Task: estimate the PET-MAD-S 1.6+D3(BJ) (machine-learned potential) result for rutile HfO2 (space group P42/mnm) (+2% biaxial strain in the (001) plane, other dimensions held).
Answer: E(ε) − E(0) 14.21 meV/atom and average in-plane stress (σxx + σyy)/2 (tensile > 0) 8.678 GPa

Task: estimate the GLLB-SC result for HfPbO2S (space group No. 123).
Answer: calculated E_gap 2.7 eV

Q: What does PBE give for 10H-SiC (space group No. 156) (under uniaxial strain of -1% in the [1-100] direction)?
A: The hole effective mass (harmonic mean over directions) is 0.684 mₑ, the E(ε) − E(0) is 1.542 meV/atom and the uniaxial normal stress (compression negative) is -4.654 GPa.
In the lab, unstrained SiC (6H, P63mc) shows a hole mass of 1 m_e.

Task: estimate the PBE result for PbSi5N8 (space group No. 6) (remark: doubtful).
Answer: hole effective mass (harmonic mean over directions) 1.950 mₑ

Task: estimate the HSE06 result for H4MnO2BrCl (space group No. 8) (ε = +1.5% along [010], all other strain components zero).
Answer: net spin moment 0.6 μB per atom

Q: What does r2SCAN give for Ba2NbZrO6 (space group P4/mmm) (remark: doubtful: it includes the strain energy of another functional's geometry)?
A: The ΔHf is -3.3 eV per atom.

Task: estimate the HSE06@PBE result for InGa3Al2Sb6 (space group Cm) (-2.4% uniaxial strain along [010]).
Answer: calculated minimum direct band gap 0.791 eV

Task: estimate the r2SCAN result for BAlSb2 (space group No. 160) (-0.5% (0001) biaxial strain).
Answer: mean atomic volume 24 Å3/atom